r²SCAN+rVV10 predicts that TaTe3 in No. 11 has a width of the hyperbolic range of photon energy of 0.43 eV, a chroma C* of 3, a lightness L* of 72, a redness a* of 0.00, a yellowness b* of 3 and a least plasma energy over polarisations of 0.70 eV.
DFT (r2SCAN) gives TlBiO2 in No. 6 a net magnetic moment of 0.00 μB/atom.
hybrid DFT (HSE06) gives MgHfF6 in R-3 a calculated band gap of 9.91 eV.
hybrid DFT (HSE06) gives TiOCl2 in No. 44 a calculated band gap of 3.39 eV.
HSE06+D3 predicts that KAgCO3 in No. 174 has a net magnetic moment of 0.00 μB/atom.
GW (G₀W₀@HSE06) predicts that Mg4ScO4N in No. 139 (start: HSE06) has a calculated band gap of 2.99 eV.
DFT (r2SCAN) predicts that In3NbS2 in No. 187 (wavelength: 886, thickness: 10) has a chroma C* of 3, a share of sunlight that a flat surface absorbs of 30 %, a share of daylight that a film 10 nm thick passes of 38 % and a width of the hyperbolic range of photon energy of 0.00 eV.
hybrid DFT (HSE06) gives Sm4O4S3 in No. 38 (remark: 4f levels left out) a calculated least direct gap of 3.19 eV.